melt-quenched amorphous 96.9SiO2–3.1La2O3 (mol%) by r²SCAN+U with HSE06's shift (remark: a learned potential made the glass) -> theoretical Tauc gap 6.949 eV, refractive index at 633 nm 1.476